Within r²SCAN, tetragonal ScPd6Zn intermetallic (P4/mmm, tetragonal) is found to have a plasma frequency of 4.62 eV, a rms Fermi velocity of 4.02 ×10⁵ m/s, a resistivity times mean free path of 11.2 ×10⁻¹⁶ Ω m², a lowest plasma frequency of 4.38 eV, a highest plasma frequency of 4.74 eV and a resistivity times mean free path along best axis of 10.7 ×10⁻¹⁶ Ω m².
monoclinic Ca4Pd2Ag intermetallic (Cm, monoclinic) was studied in r²SCAN, where its plasma frequency equals 2.90 eV, its rms Fermi velocity equals 4.84 ×10⁵ m/s, its resistivity times mean free path equals 30.9 ×10⁻¹⁶ Ω m², its lowest plasma frequency equals 2.63 eV, its highest plasma frequency equals 3.25 eV and its resistivity times mean free path along best axis equals 25.8 ×10⁻¹⁶ Ω m².
cubic aluminum titanium sulfide AlTi4S8 (F-43m, cubic) was studied in r²SCAN, where its plasma frequency equals 0.85 eV, its rms Fermi velocity equals 1.75 ×10⁵ m/s and its resistivity times mean free path equals 123 ×10⁻¹⁶ Ω m².
orthorhombic Sr2Pd3Sb2As (Immm, orthorhombic) was studied in r²SCAN, where its plasma frequency equals 3.36 eV, its rms Fermi velocity equals 5.83 ×10⁵ m/s, its resistivity times mean free path equals 28.3 ×10⁻¹⁶ Ω m², its lowest plasma frequency equals 3.03 eV, its highest plasma frequency equals 3.65 eV and its resistivity times mean free path along best axis equals 23.3 ×10⁻¹⁶ Ω m².
hexagonal cesium vanadium fluoride CsV3F9 (P6/mmm, hexagonal) was studied in r2SCAN+U, where its plasma frequency equals 1.15 eV, its rms Fermi velocity equals 1.53 ×10⁵ m/s, its resistivity times mean free path equals 65.9 ×10⁻¹⁶ Ω m², its lowest plasma frequency equals 0.64 eV, its highest plasma frequency equals 1.76 eV and its resistivity times mean free path along best axis equals 28.7 ×10⁻¹⁶ Ω m².
Within r²SCAN, tetragonal NiIr2Cu intermetallic (P4mm, tetragonal) is found to have a plasma frequency of 4.85 eV, a rms Fermi velocity of 3.55 ×10⁵ m/s, a resistivity times mean free path of 8.66 ×10⁻¹⁶ Ω m², a lowest plasma frequency of 4.55 eV, a highest plasma frequency of 4.99 eV and a resistivity times mean free path along best axis of 7.85 ×10⁻¹⁶ Ω m².
hexagonal zirconium niobium boride Zr2NbB6 (P6/mmm, hexagonal) was studied in r²SCAN, where its plasma frequency equals 6.37 eV, its rms Fermi velocity equals 8.73 ×10⁵ m/s, its resistivity times mean free path equals 11.0 ×10⁻¹⁶ Ω m², its lowest plasma frequency equals 5.62 eV, its highest plasma frequency equals 6.72 eV and its resistivity times mean free path along best axis equals 9.82 ×10⁻¹⁶ Ω m².
cubic BaSrCa4 intermetallic (F-43m, cubic) was studied in r²SCAN, where its plasma frequency equals 0.93 eV, its rms Fermi velocity equals 2.19 ×10⁵ m/s, its resistivity times mean free path equals 150 ×10⁻¹⁶ Ω m² and its spin polarisation of current equals 49 %.